DFT results

Lu$_{3}$C$_{2}$ (P$\bar{3}$m1, trigonal), fixed Sc$_{3}$C$_{2}$ cell | PET-MAD-S 1.6 (machine-learned potential) (remark: doubtful: it relaxed to a cell whose proportions differ from the given one's by over 8%) | c$_{44}$ 64.28 GPa | isotropic Poisson ratio (VRH) 0.292 | polycrystalline longitudinal elastic wave velocity v$_{l}$ 4.145 km s⁻¹ | polycrystalline transverse sound velocity 2.246 km s⁻¹ | θ$_{D}$ from the mean sound velocity 299.4 K
tetragonal zircon bismuth vanadium tetraoxide | PET-MAD-S 1.6 (machine-learned potential) | c$_{44}$ 36.42 GPa | isotropic Poisson ratio (VRH) 0.355 | polycrystalline longitudinal elastic wave velocity v$_{l}$ 5.098 km s⁻¹ | polycrystalline transverse sound velocity 2.415 km s⁻¹ | θ$_{D}$ from the mean sound velocity 333.6 K
Hf2Ir2Co2ZnIn (P-4m2) | PET-OMat-S (machine-learned potential) | c$_{44}$ 93.51 GPa | isotropic Poisson ratio (VRH) 0.343 | polycrystalline longitudinal elastic wave velocity v$_{l}$ 4.315 km s⁻¹ | polycrystalline transverse sound velocity 2.112 km s⁻¹ | θ$_{D}$ from the mean sound velocity 282.6 K
TlCuTe$_{2}$ (P$\bar{4}$m2, tetragonal) | r2SCAN | c$_{44}$ 23.70 GPa | isotropic Poisson ratio (VRH) 0.332 | polycrystalline longitudinal elastic wave velocity v$_{l}$ 3.101 km s⁻¹ | polycrystalline transverse sound velocity 1.554 km s⁻¹ | θ$_{D}$ from the mean sound velocity 164.3 K
RuCo$_{2}$TiSi$_{5}$ (P3m1, trigonal) | PET-OMat-S (machine-learned potential) (remark: doubtful: it relaxed to a cell whose proportions differ from the given one's by over 8%) | c$_{44}$ 68.61 GPa | isotropic Poisson ratio (VRH) 0.375 | polycrystalline longitudinal elastic wave velocity v$_{l}$ 6.289 km s⁻¹ | polycrystalline transverse sound velocity 2.810 km s⁻¹ | θ$_{D}$ from the mean sound velocity 390.0 K
Al$_{4}$GaBP$_{6}$ (P3m1, trigonal) | PET-OMAD-S (machine-learned potential) | c$_{44}$ 40.76 GPa | isotropic Poisson ratio (VRH) 0.279 | empirically estimated Vickers hardness 6.876 GPa | polycrystalline longitudinal elastic wave velocity v$_{l}$ 7.362 km s⁻¹ | polycrystalline transverse sound velocity 4.074 km s⁻¹ | θ$_{D}$ from the mean sound velocity 507.5 K
Bi$_{2}$AgCa (P4/nmm, tetragonal) | PET-MAD-S 1.6 (machine-learned potential) | c$_{44}$ 14.31 GPa | isotropic Poisson ratio (VRH) 0.334 | polycrystalline longitudinal elastic wave velocity v$_{l}$ 2.780 km s⁻¹ | polycrystalline transverse sound velocity 1.387 km s⁻¹ | θ$_{D}$ from the mean sound velocity 154.3 K
NiCoCaGe$_{2}$ (P4$_{2}$/mmc, tetragonal) | MACE-MPA-0 (machine-learned potential) | c$_{44}$ 48.22 GPa | isotropic Poisson ratio (VRH) 0.290 | polycrystalline longitudinal elastic wave velocity v$_{l}$ 4.960 km s⁻¹ | polycrystalline transverse sound velocity 2.697 km s⁻¹ | θ$_{D}$ from the mean sound velocity 351.8 K
In$_{2}$B$_{4}$P$_{3}$Sb$_{3}$ (P3m1, trigonal) | PET-OMAD-S (machine-learned potential) | c$_{44}$ 1.86 GPa | isotropic Poisson ratio (VRH) 0.405
AlZnAgSc (F$\bar{4}$3m, cubic), fixed ScCuZnAl cell | r2SCAN | c$_{44}$ 91.50 GPa | isotropic Poisson ratio (VRH) 0.340 | polycrystalline longitudinal elastic wave velocity v$_{l}$ 5.848 km s⁻¹ | polycrystalline transverse sound velocity 2.881 km s⁻¹ | θ$_{D}$ from the mean sound velocity 388.5 K
AuNi2Sn3 (P63/mmc) | SevenNet-0 (machine-learned potential) | c$_{44}$ 31.77 GPa | isotropic Poisson ratio (VRH) 0.389 | polycrystalline longitudinal elastic wave velocity v$_{l}$ 3.618 km s⁻¹ | polycrystalline transverse sound velocity 1.544 km s⁻¹ | θ$_{D}$ from the mean sound velocity 193.7 K
LaAu4In2 (I4/mmm) | PET-MAD-S 1.6 (machine-learned potential) | c$_{44}$ 13.26 GPa | isotropic Poisson ratio (VRH) 0.393 | polycrystalline longitudinal elastic wave velocity v$_{l}$ 3.010 km s⁻¹ | polycrystalline transverse sound velocity 1.263 km s⁻¹ | θ$_{D}$ from the mean sound velocity 153.8 K
BiCo$_{2}$O$_{6}$ (P$\bar{3}$1m, trigonal) | PET-OMat-S (machine-learned potential) | c$_{44}$ 80.86 GPa | isotropic Poisson ratio (VRH) 0.255 | polycrystalline longitudinal elastic wave velocity v$_{l}$ 5.542 km s⁻¹ | polycrystalline transverse sound velocity 3.179 km s⁻¹ | θ$_{D}$ from the mean sound velocity 474.1 K
TiCoY$_{2}$O$_{6}$ (R$\bar{3}$, rhombohedral) | PET-OMat-S (machine-learned potential) | c$_{44}$ 50.17 GPa | isotropic Poisson ratio (VRH) 0.300 | polycrystalline longitudinal elastic wave velocity v$_{l}$ 6.001 km s⁻¹ | polycrystalline transverse sound velocity 3.209 km s⁻¹ | θ$_{D}$ from the mean sound velocity 467.3 K
TaTcIrGa (P42/mmc) | PET-OMAD-S (machine-learned potential) | c$_{44}$ 113.8 GPa | isotropic Poisson ratio (VRH) 0.311 | polycrystalline longitudinal elastic wave velocity v$_{l}$ 5.064 km s⁻¹ | polycrystalline transverse sound velocity 2.654 km s⁻¹ | θ$_{D}$ from the mean sound velocity 360.4 K
Zn$_{4}$Cd$_{3}$S$_{3}$Te$_{4}$ (R3m, rhombohedral) | PET-OMat-S (machine-learned potential) | c$_{44}$ 15.67 GPa | isotropic Poisson ratio (VRH) 0.324 | polycrystalline longitudinal elastic wave velocity v$_{l}$ 3.638 km s⁻¹ | polycrystalline transverse sound velocity 1.857 km s⁻¹ | θ$_{D}$ from the mean sound velocity 203.8 K